Computed values

According to DLPNO-CCSD(T)/CBS//B3LYP-D4 plus ωB97M-V/SMD solvation, aqueous-phase hydrolytic Si–F bond scission facilitated by HF in the SiH2(SiH3)–F cluster representing a halogen-etched Si surface (3 further explicit waters, etchant at 1 mol/L, associative path) (remark: this method missed its lab check) has a ΔG of the reactant complex vs. separated reactants (25 °C) of 33.2 kJ mol⁻¹, a relative Gibbs energy of the intermediate adduct (25 °C, separated reactants taken as zero) of 36.9 kJ mol⁻¹, a ΔG‡ of TS2 (Si–F scission with 2 H transfers, 25 °C) measured from the separated reactants of 72.3 kJ mol⁻¹ and a ΔGPC relative to isolated reactants (T = 25 °C) of 52.4 kJ mol⁻¹.
According to optB88-vdW//rev-vdW-DF2, Ru(0001) with adsorbed RuO(OH) (remark: the same calculation in rev-vdW-DF2 missed its lab check) has a formation energy, ΔE_form, using solid Ru, H2O gas and H2 gas as references of 0.24 eV.
According to transition-state theory on r2SCAN+rVV10, the reaction [C6H6N]* + HfCp2Cl2 → Cl* + [C6H6N]Hf(C5H5)2Cl (HfCp2Cl2 = dichlorobis(cyclopentadienyl)hafnium) at a full inhibitor layer of aniline (bound by aniline + OH* → C6H6N* + H2O; 4.2 per nm²), less one molecule per cell, on a-HfO2 (6.7 OH/nm²) (1.19 nm² cell, gas at 10 Pa) (remark: not checked against measurements; from a constrained structure, not a true saddle; one patch of a glass that a learned potential made; with estimated vibrations) has an activation energy for reaction out of the adsorbed state from the Arrhenius equation at 250 °C of 2.14 eV, a log10 A (s⁻¹), reaction from the adsorbed state, 250 °C of 13.4, a log10 of the first-order rate constant for reaction of the adsorbed species, in s⁻¹, at 250 °C of -7.2, a base-10 logarithm of the reverse rate coefficient in s⁻¹ at 250 °C of -7.9 and a decadic logarithm of the reaction probability per incident molecule at 250 °C of -17.2.
At the r2SCAN meta-GGA level, an O atom (bonded to 3 In; 3.09 Å from the defect) at interstitial H (charge +1; as a hydroxyl; nearest metals Ga at 2.5 Å, Zn at 2.6 Å, Zn at 2.7 Å, In at 2.7 Å and Zn at 3.1 Å) in a-InGaZnO4 (remark: such values missed their lab check; a learned potential made the glass) shows a ¹⁷O quadrupolar coupling constant C_Q of 4.44 MHz and an asymmetry parameter of the nuclear quadrupole interaction of 0.37.
According to transition-state theory on HSE06-D3(BJ)//r2SCAN+rVV10, the reaction O-H* + Hf(MeCp)2Me(OMe) → O-Hf(MeCp)2Me* + MeOH (Hf(MeCp)2Me(OMe) = methoxo(methyl)bis(methylcyclopentadienyl)hafnium) on a-SiO2 (4.1 OH/nm²) (1.45 nm² cell, gas at 10 Pa) (remark: r2SCAN+rVV10 missed its lab check on sticking probabilities; one patch of a glass that a learned potential made; the reference surface relaxed to a lower form; the slab has a lower form) has a log10 of the net turnover frequency in s⁻¹ at 150 °C, neglecting competing reactions of 1.7, a log10 of the net turnover frequency in s⁻¹ at 250 °C, neglecting competing reactions of 2.9, a log10 of the net turnover frequency in s⁻¹ at 350 °C, neglecting competing reactions of 1.9 and a log10 of the net turnover frequency in s⁻¹ at 450 °C, neglecting competing reactions of 1.0.
According to r2SCAN+rVV10, the etch step *RhF + *F → RhF2(g) (the Rh is an adatom, and takes F from the terrace) on Rh(111) with 4.0 F per nm² on its terrace (0.99 nm² cell) (remark: its electronic state is in doubt; r2SCAN+rVV10's magnetism here may be an artefact; the open-shell product is less sure) has a ΔZPE for the step to the separated products of -0.02 eV.
At the rev-vdW-DF2 level, transfer of the CH3C(CH2)(CH3)N ligand from adsorbed Mo(CH3C(CH2)(CH3)N) to the Mo(321) surface, giving Mo* and CH3C(CH2)(CH3)N* (remark: this method missed its lab check; an earlier saddle may be higher) shows an activation energy (Ea) relative to the adsorbed reactant state of 0.76 eV.
At the r2SCAN meta-GGA level, zincblende Al0.83Sc0.17N containing compensating cation vacancies (2.08% of cation sites) and nitrogen vacancies (2.08% of nitrogen sites) (stress-free, one quasi-random Al39Sc8N47 cell) (remark: not checked against measurements) shows an energy referenced to the wurtzite polymorph of 90.8 meV per formula unit.
At the PBE0-D3(BJ) level, gaseous Rh(CH2CHCH2)3 shows an electric dipole moment of 0.41 D, an ε_HOMO of -5.99 eV, a calculated HOMO–LUMO energy gap of 5.68 eV, a zero-point vibration energy of 561.8 kJ mol⁻¹ and a S⦵ at 298 K of 432 J/(mol K).
At the ωB97M-V/C-PCM//B3LYP-D4 level, the aqueous cleavage of the B-O bond of [B(OH)F2-OSiH3]⁻ (a cluster model of borosilicate glass) by HF with H3O⁺ (3 further explicit waters, etchant at 1 mol/L, its parts already together, dissociative path) (remark: this method missed its lab check) shows an activation free energy at 25 °C (largest rise from the reactants or any earlier minimum) of 32.7 kJ mol⁻¹ and a base-10 logarithm of the per-bond Eyring rate in s⁻¹ at 25 °C and a pre-associated etchant concentration of 1 mol L⁻¹ of 7.1.
According to HSE06 on r2SCAN geometries, an In atom (bonded to 6 O; to 5 O without the defect; 2.80 Å from the defect) at interstitial H (charge -1; as a hydroxyl; nearest metals Ga at 2.4 Å, In at 2.8 Å, In at 3.0 Å, In at 3.1 Å and In at 3.1 Å) in amorphous multicomponent oxide with In, Ga and Zn cations in a mole ratio of 10:1:1 (remark: such values missed their lab check, which had only other elements; a learned potential made the glass; metals trap two of the electrons, and in HSE06 such forms are almost never as stable as charge +1; includes a lasting rearrangement of the glass) has a ¹¹⁵In C_Q of 421 MHz.
According to HSE06 on r2SCAN geometries, an O atom (bonded to 2 In and 2 Zn; 3.82 Å from the defect) at an O vacancy holding one H (charge +1; as H on metal; the missing O was bonded to 1 In and 2 Zn; nearest metals Zn at 1.9 Å, In at 2.0 Å, Zn at 2.0 Å, In at 3.2 Å and Zn at 3.3 Å) in amorphous indium zinc oxide with an atomic In:Zn ratio of 1:2 (remark: such values missed their lab check; a learned potential made the glass) has a ¹⁷O quadrupolar coupling constant C_Q of -2.92 MHz.
At the ωB97M-V//r2SCAN+rVV10 level, Mo(CO)6 adsorbed on a full inhibitor layer of benzotriazole (bound by benzotriazole + NH2* → C6H4N3* + NH3; 3.4 per nm²), less one molecule per cell, on amorphous Si3N4 with 4.3 NH2 and 4.3 NH per nm² (1.16 nm² cell) (remark: not checked against measurements; one patch of a glass that a learned potential made; the slab has a lower form) shows an E_ads of the molecule (negative = bound) of -0.78 eV.
According to PBE0-D3(BJ)//ωB97X-D3(BJ), dissociative electron attachment to gas-phase CF3CH2CH3 yielding CH3CHCF3⁻ + H (parent molecule: 1,1,1-trifluoropropane) (remark: not checked against measurements) has a 0 K thermochemical limit for the reaction of 3.11 eV.
According to PBE0-D3(BJ)//ωB97X-D3(BJ), the gas-phase dissociative ionization e⁻ + W(NtBu)2(NMe2) → W(NtBu)2⁺ + NMe2 + 2 e⁻ (remark: not checked against measurements) has a 0 K thermochemical limit for the reaction of 10.36 eV.
At the HSE06 hybrid DFT level, Cl on S's site next to N on S's site in 2H-WS2 (space group P63/mmc) (2H polytype, at the measured lattice, charge 0, C3v symmetry, local vibrational mode: the highest of 3, 2-fold degenerate) shows a harmonic vibrational frequency of 635 1/cm.